{"compound": "silicon", "system": "Pd_{Si}-Hᵢ pair, charge 0, spin 1/2, about C1 symmetry, nucleus: Si with 4 Si at 2.35 to 2.36 Å, 3.83 Å from the atom with the most spin", "method": "hybrid DFT (HSE06)", "remark": "the isotropic part lacks core polarization", "isotropic hyperfine interaction with the ²⁹Si nucleus [MHz]": -19.6, "anisotropic HF interaction constant b for ²⁹Si (defined by A∥ = a + 2b) [MHz]": -3.82}